{"formula": "BaCu", "sg": "P63/mmc", "xc": "r2SCAN", "centre of the filled Cu d states [eV]": -2.96}
{"formula": "intermetallic RhPdCu₂", "sg": "Fm3̄m, cubic", "xc": "r2SCAN", "centre of the filled Cu d states [eV]": -2.48}